Simulation summary

formula & symmetry & method & remark & ΔHf [eV atom⁻¹] \\
\hline
Ba2SrIn2As2P2 & Cm, no. 8 & PBEsol+D3 & doubtful: it includes the strain energy of another functional's geometry & -0.85 \\
Nb2SSe3 & P3m1, no. 156 & DFT (LDA) & - & -1.00 \\
BaCaTe2 & P4/mmm, no. 123 & vdW-DF3-opt1 & - & -1.74 \\
CoGeSi & F-43m, no. 216 & DFT-PBEsol & - & -0.35 \\
TaWV2C4 & P3m1, no. 156 & BLYP & doubtful: it includes the strain energy of another functional's geometry & -0.21 \\
PtSiS3 & C2/m, no. 12 & rSCAN & doubtful: it includes the strain energy of another functional's geometry & -0.64 \\
Hf2MoN & Immm, no. 71 & optB86b-vdW & doubtful: it includes the strain energy of another functional's geometry & -0.74 \\
SrCa4Mg & P4/mmm & DFT-HSE06 & - & -0.01 \\
SrAuP & P-6m2, no. 187 & DFT-r2SCAN & - & -1.05 \\
Ir3PtAl4 & Pmmm, no. 47 & DFT-r2SCAN & - & -1.01 \\
Mg2AlSi & Amm2, no. 38 & r2SCAN-L & - & -0.01 \\
MgBi2O6 & C2/m, no. 12 & DFT-HSE06 & - & -1.01 \\
LaInS2 & Pmma & DFT-PBEsol & - & -1.11 \\
Hf3TaN4 & P-6m2, no. 187 & r2SCAN+SOC & - & -1.68 \\
ReTiB2 & Amm2, no. 38 & DFT-r2SCAN & - & -0.77 \\
Mg3AuZn2 & P4/mmm, no. 123 & DFT-PBEsol & - & -0.25 \\
Ba3CaS4 & P4/mmm, no. 123 & PET-OMAD-S+D3(BJ) (machine-learned potential) & - & -2.22 \\
CaAuSi2 & P63/mmc, no. 194 & DFT-HSE06 & doubtful: it includes the strain energy of another functional's geometry & -0.23 \\
Ba4H4IBr3 & I4mm, no. 107 & PET-MAD-S 1.6 (machine-learned potential) & - & -1.68 \\
HfTaB4 & P6/mmm, no. 191 & AM05 & - & -0.93 \\
SnPb4S2Te3 & Cm, no. 8 & DFT-r2SCAN & - & -0.51 \\
K2ScBiTe4 & P2/m, no. 10 & DFT-r2SCAN & - & -1.11 \\
TiCu2Zn & F-43m, no. 216 & DFT-r2SCAN & - & -0.13 \\
Eu2Mg4AgAu & Amm2, no. 38 & PET-OMat-S (machine-learned potential) & - & -0.38 \\
InGa2AlAs4 & C2/m, no. 12 & DFT-PBEsol & - & -0.05 \\
TaW2MoSi8 & Cmmm & r2SCAN+SOC & - & -0.35 \\
YScAl4 & F-43m & DFT (LDA) & - & -0.56 \\
Zr2MoAu & Fm-3m, no. 225 & r2SCAN+SOC & - & -0.30 \\
SrGaN & P4/nmm, no. 129 & mBEEF & - & -0.69 \\
Mg6AuGa & I4/mmm, no. 139 & vdW-DF-cx & doubtful: it includes the strain energy of another functional's geometry & -0.18 \\
W4Si7Ge & Imm2, no. 44 & BLYP & doubtful: it includes the strain energy of another functional's geometry & 0.12 \\
CsK2YNb2O8 & P-3m1 & DFT (LDA) & doubtful: it includes the strain energy of another functional's geometry & -2.94 \\